Computed values

Task: estimate the r2SCAN meta-GGA result for a freestanding 1.1-nm-thick (110)-oriented thin film of tetragonal Os2Al3 [I4/mmm] (5 atomic layers, 300 K, current along [1-10]) (remark: not checked against measurements).
Answer: width-normalised Sharvin conductance GSh/W 7.83 G₀/nm, G_ballistic/A 0.553 ×10¹⁵ S/m², ballistic conductance per unit area normalised by its bulk value 0.990 and conductivity relative to bulk at the same constant relaxation time 0.568

Q: What does r2SCAN meta-GGA give for a freestanding 0.84-nm-thick (100)-oriented thin film of orthorhombic platinum silicide [Pnma] (12 atomic layers, both faces Si-terminated and cut 0.96 Å above the next Pt layer, 300 K, current along [001]) (remark: not checked against measurements)?
A: The width-normalized ballistic conductance at ΔEF = +0.2 eV is 4.25 G₀/nm.

Task: estimate the r2SCAN meta-GGA result for a freestanding 1.21-nm-thick (010)-oriented thin film of orthorhombic palladium monosilicide [Pnma] (7 atomic layers, 300 K, current along [001]) (remark: not checked against measurements).
Answer: width-normalised Sharvin conductance GSh/W 6.10 G₀/nm, G_ballistic/A 0.391 ×10¹⁵ S/m², ballistic conductance per unit area normalised by its bulk value 0.856 and conductivity relative to bulk at the same constant relaxation time 0.539

Task: estimate the RPBE on rescaled r2SCAN geometries result for a freestanding 1.84-nm-thick (100)-oriented thin film of tetragonal niobium phosphide [I41md] (11 atomic layers, 300 K, current along [010]) (remark: not checked against measurements; functionals differ widely on its moments; very sensitive to the Fermi level; another spin state competes).
Answer: width-normalized ballistic conductance at ΔEF = -0.2 eV 7.58 G₀/nm, width-normalized ballistic conductance at ΔEF = -0.1 eV 6.25 G₀/nm, width-normalized ballistic conductance at ΔEF = +0.1 eV 4.76 G₀/nm and width-normalized ballistic conductance at ΔEF = +0.2 eV 4.81 G₀/nm

Q: What does PBEsol on rescaled r2SCAN geometries give for a freestanding 1.2-nm-thick (10-10)-oriented thin film of hexagonal tantalum disilicide [P6222] (17 atomic layers, both faces Si-terminated and cut 0.66 Å above the next Si layer, 300 K, current along [1-210]) (remark: not checked against measurements)?
A: The width-normalised Sharvin conductance GSh/W is 4.03 G₀/nm, the G_ballistic/A is 0.261 ×10¹⁵ S/m², the ballistic conductance per unit area normalised by its bulk value is 0.699 and the conductivity relative to bulk at the same constant relaxation time is 0.373.

Q: What does r2SCAN meta-GGA give for a freestanding 1.11-nm-thick (10-11)-oriented thin film of hexagonal titanium [P63/mmc] (10 atomic layers, both faces Ti-terminated and cut 0.37 Å above the next layer, 300 K, current along [1-210]) (remark: not checked against measurements; magnetic here, unlike the bulk, perhaps spuriously; functionals differ widely on its moments)?
A: The width-normalized ballistic conductance at ΔEF = -0.2 eV is 8.68 G₀/nm, the width-normalized ballistic conductance at ΔEF = -0.1 eV is 8.03 G₀/nm, the width-normalized ballistic conductance at ΔEF = +0.1 eV is 6.46 G₀/nm and the width-normalized ballistic conductance at ΔEF = +0.2 eV is 7.22 G₀/nm.

Task: estimate the PBEsol on rescaled r2SCAN geometries result for a freestanding 2.25-nm-thick (100)-oriented thin film of cubic hafnium nitride [Fm-3m] (10 atomic layers, 300 K, current along [001]) (remark: not checked against measurements).
Answer: width-normalised Sharvin conductance GSh/W 27.7 G₀/nm, G_ballistic/A 0.958 ×10¹⁵ S/m², ballistic conductance per unit area normalised by its bulk value 0.889 and conductivity relative to bulk at the same constant relaxation time 0.795

Task: estimate the PBEsol on rescaled r2SCAN geometries result for a freestanding 1.11-nm-thick (10-10)-oriented thin film of trigonal Ni2Al3 [P-3m1] (10 atomic layers, both faces Al-terminated, 300 K, current along [0001]) (remark: not checked against measurements).
Answer: width-normalised Sharvin conductance GSh/W 5.09 G₀/nm, G_ballistic/A 0.356 ×10¹⁵ S/m², ballistic conductance per unit area normalised by its bulk value 0.770 and conductivity relative to bulk at the same constant relaxation time 0.628

Q: What does PBEsol on rescaled r2SCAN geometries give for a free-standing 2.23 nm thick (0001) film of Re [P63/mmc] (10 atomic layers, 300 K, current along [1-100]) (remark: not checked against measurements)?
A: The width-normalized ballistic conductance at ΔEF = -0.2 eV is 38.2 G₀/nm, the width-normalized ballistic conductance at ΔEF = -0.1 eV is 33.7 G₀/nm, the width-normalized ballistic conductance at ΔEF = +0.1 eV is 30.2 G₀/nm and the width-normalized ballistic conductance at ΔEF = +0.2 eV is 29.0 G₀/nm.

Task: estimate the RPBE on rescaled PBEsol geometries result for a freestanding 0.68-nm-thick (111)-oriented thin film of cubic platinum [Fm-3m] (3 atomic layers, with 7.5 H atoms/nm² adsorbed in an ordered layer on the top face, 300 K, current along [1-21]) (remark: not checked against measurements).
Answer: width-normalized ballistic conductance at ΔEF = -0.2 eV 13.6 G₀/nm, width-normalized ballistic conductance at ΔEF = -0.1 eV 13.4 G₀/nm, width-normalized ballistic conductance at ΔEF = +0.1 eV 13.1 G₀/nm and width-normalized ballistic conductance at ΔEF = +0.2 eV 11.6 G₀/nm

Q: What does r2SCAN meta-GGA give for a freestanding 0.71-nm-thick (0001)-oriented thin film of hexagonal tungsten carbide [P-6m2] (5 atomic layers, both faces W-terminated, with 6.8 N atoms/nm² adsorbed in an ordered layer on the top face, 300 K, current along [11-20]) (remark: not checked against measurements)?
A: The width-normalised Sharvin conductance GSh/W is 5.82 G₀/nm, the G_ballistic/A is 0.635 ×10¹⁵ S/m², the ballistic conductance per unit area normalised by its bulk value is 2.40, the conductivity relative to bulk at the same constant relaxation time is 2.14 and the ballistic conductance ratio G/G_clean (same crystallographic direction) is 1.23.

Task: estimate the PBEsol + non-self-consistent spin-orbit coupling on rescaled r2SCAN geometries result for a freestanding 0.71-nm-thick (10-10)-oriented thin film of trigonal ditantalum nitride [P-3m1] (8 atomic layers, both faces Ta-terminated and cut 0.89 Å above the next Ta layer, 300 K, current along [0001]) (remark: not checked against measurements; functionals differ widely on its moments).
Answer: width-normalised Sharvin conductance GSh/W 6.00 G₀/nm, G_ballistic/A 0.657 ×10¹⁵ S/m², ballistic conductance per unit area normalised by its bulk value 0.765 and conductivity relative to bulk at the same constant relaxation time 0.333